monoclinic Cd₂As₃I in C2/c, biaxially strained by +2% in the (010) plane / r2SCAN / longest distance from Cd to its first shell of neighbours: 3.021 Å / strain normal to the (010) plane: -1.602 %